Formula; System; Method; Remark; ⁷¹Ga quadrupole coupling constant (C_Q) [MHz]
low-density amorphous InGaZnO4 (5.24 g/cm³); "Ga atom (bonded to 4 O; 3.40 Å from the defect) at an O vacancy holding one H (charge -1; as H on metal; the missing O was bonded to 2 In and 2 Zn; nearest metals In at 1.7 Å, Zn at 1.8 Å, In at 2.1 Å, Zn at 2.3 Å and Ga at 3.4 Å)"; LAK on r2SCAN geometries; "such values missed their lab check; a learned potential made the glass; it may ionize in a larger cell; metals trap two of the electrons, and in HSE06 such forms are almost never as stable as charge +1"; 24.2